Computed values

| compound | symmetry | method | remark | resistivity at 300 K [μΩ cm] |
|---|---|---|---|---|
| TiZr2Ru | I4/mmm | DFT (PBEsol) | - | 28.8 |
| tetragonal YAgCa₂ | P4mm | DFT (PBEsol) | - | 46.2 |
| rhombohedral AgIn₃Au₂ | R3m | r2SCAN meta-GGA | - | 8.7 |
| cubic Ba₂Sb | Fm3̄m | DFT (PBEsol) | doubtful: two programs disagree under PBEsol | 62.7 |